Simulation summary

| Crystal | Space group | System | Functional | Mean atomic volume [Å³/atom] |
|---|---|---|---|---|
| ZrSe2 | R-3m | - | r2SCAN+D3(BJ) | 26.2 |
| In2GaTe2S | P4mm | - | LDA | 26.6 |
| Co3 Ni2 Pt1 W2 | Pmm2 | -0.75% uniaxial strain along [001] | HSE | 11.9 |
| Ag1 Al3 Ti2 | P6<sub>3</sub>/mmc | - | GAM | 16.1 |
| Cd1 Pb3 Te4 | R-3m | -2.4% biaxial strain in the (0001) plane | PET-MAD-S 1.6 (machine-learned potential) | 32.5 |
| LaHf5N4 | C2/m | - | GGA-PBEsol | 14.9 |
| Co2 Pd1 Si2 | P3m1 | - | GGA-PBEsol | 13.2 |
| Ag3 Cu1 Se2 | R32 | - | GGA-PBEsol | 20.3 |